Calculated properties

Compound, Symmetry, Functional, Remark, Result
TaWS4, Cm, PBE+D3(BJ), "doubtful: the average over energy may be far from the value at the Fermi level itself, and can even change the other way", electronic DOS in a window of about ±0.4 eV centered on the Fermi energy 0.322 states/eV per atom
GePdPtSi, "Pmn21, No. 31", PBE, -, calculated energy gap 0.00 eV